| formula | symmetry | system | functional | result |
|---|---|---|---|---|
| platinum monosulfide (PtS) | P42/m, #84 | - | r2SCAN meta-GGA | EFG tensor eigenvalue Vzz for S -3.55 ×10²¹ V/m²; sulfur electric field gradient (EFG) asymmetry parameter 0.07; S quadrupolar coupling magnitude 5.96 MHz; frequency of the uppermost S NQR line 2.98 MHz |
| Fe6GeSi | P4/mmm | - | r2SCAN meta-GGA | heat of formation -0.1 eV/atom |
| MgHf4Ir5 | P4/mmm | 193Ir Mössbauer spectrum | r2SCAN meta-GGA | ⟨δ⟩ relative to Ir metal 1.07 mm/s |
| Sr5Pt2Au | I4/mcm | - | r2SCAN meta-GGA | ωp 2.33 eV; vF,rms 3.26 ×10⁵ m/s; ρ0 × λ 31.9 ×10⁻¹⁶ Ω m²; ħω_p,min 2.20 eV; plasma frequency along the direction where it is highest 2.56 eV; ρ × λ (best axis) 26.1 ×10⁻¹⁶ Ω m² |
| La3PdSn3Ge2 | P-62m | - | r2SCAN meta-GGA | germanium 4p occupation number per atom 2.7; mean energy of the filled germanium 4p states measured from the Fermi level -2.45 eV |
| BiMgO(AsO4) | P-1, #2 | - | r2SCAN meta-GGA | elastic constant C44 40.8 GPa; elastic constant C55 48.5 GPa; elastic constant C66 38.2 GPa; elastic constant C14 5.1 GPa; elastic constant C15 -2.5 GPa; elastic constant C16 11.4 GPa |
| SrFe2F6 | C2/m, #12 | - | r2SCAN+U | electron band mass 0.63 m₀ |
| TaNbMnFe | F-43m, #216 | - | r2SCAN meta-GGA | ħω_p (intraband, unscreened) 4.05 eV; energy of the lowest-lying plasmon 21.69 eV; opaque-surface solar absorptance α_sol 40 %; daylight transmittance of a 10 nm film 12 %; ⟨ε2^inter⟩ (800–2500 nm) 40 |